With HSE, we obtain for an aluminum-on-zirconium substitution next to a hydrogen interstitial (Al_{Zr}–Hᵢ) in monoclinic ZrO₂ [P2₁/c] (charge -1, spin 1/2, about C1 symmetry, nucleus: Zr with 7 O at 2.08 to 2.25 Å, 3.31 Å from the atom with the most spin) (remark: not checked against measurements; this charge is never the stable one) a quadrupolar coupling constant of ⁹¹Zr of -17.3 MHz and an asymmetry of the EFG tensor of 0.17.